Simulation summary

[r2SCAN] RbNi2P2 (space group C2/m), (001) surface, no spin: surface formation energy = 0.40 J/m^2
[r2SCAN+D4] TmYO2BrCl (space group P3m1, No. 156) (remark: 4f moments left out): net magnetic moment μ = 0.00 μB/atom
[HSE06, with r2SCAN's spin-orbit correction] Cd2Ge2AsP3 (space group C2), wavelength: 670, thickness: 2000, diameter: 20, bias: 3, gap: HSE06, bands: semilocal: calculated absorber energy bandgap (E_g) in the photodiode = 1.34 eV
[r2SCAN+rVV10] C14 TaMn2: largest atomic magnetic moment = 2.66 μB, μ_0M = 0.00 T, absolute spin polarisation at the Fermi level = 0.00 %, min(E_non-FM) − E_FM = -76.6 meV per magnetic atom
[r2SCAN] Zn6Mn5Ge3N14 (space group R3, No. 146): formation energy from the elements = -0.24 eV per atom
[r2SCAN+rVV10] In(TeO3)F (space group Pnma, No. 62): formation energy from the elements = -1.69 eV per atom
[r2SCAN] TeO2 (space group P41212, No. 92), (101) facet: surface formation energy = 0.47 J/m^2
[r2SCAN] Ti2Sn8O5 (space group P21, No. 4): V/N = 23.6 A^3/atom
[r2SCAN] TaVRe2 (space group Fm-3m, No. 225): incompressibility = 295 GPa
[r2SCAN] AgMnSe2 (space group Cm, No. 8): net magnetic moment μ = 1.00 μB/atom
[r2SCAN] Fe3Ni (space group P4/mmm, No. 123), (103) facet: WF = 4.61 eV
[r2SCAN] GaGeO2N (space group C2/m, No. 12): ρ = 6.03 g cm⁻³, crystal binding energy relative to isolated atoms = 4.73 eV per atom